{"compound": "Br⁻ formation from gaseous SeOBr by electron-induced ion-pair dissociation, leaving SeO⁺", "method": "CCSD(T)//ωB97X-D3(BJ)", "remark": "not checked against measurements", "reaction threshold energy from thermochemistry at 0 K [eV]": 8.34}
{"compound": "fragmentation of gaseous Te(SH) into Te⁻ and SH upon electron attachment", "method": "B2GP-PLYP-D3(BJ)//ωB97X-D3(BJ)", "remark": "not checked against measurements", "reaction threshold energy from thermochemistry at 0 K [eV]": 0.39}
{"compound": "gas-phase dissociative ionization e⁻ + BCl3(NMe3) → BCl3 + NMe3⁺ + 2 e⁻", "method": "ωB97M-V//ωB97X-D3(BJ)", "remark": "not checked against measurements", "reaction threshold energy from thermochemistry at 0 K [eV]": 9.06}
{"compound": "dissociative ionization of gas-phase SnH3I by electron impact to give SnH2I⁺ + H + 2e⁻", "method": "B2GP-PLYP-D3(BJ)//ωB97X-D3(BJ)", "remark": "not checked against measurements", "reaction threshold energy from thermochemistry at 0 K [eV]": 10.50}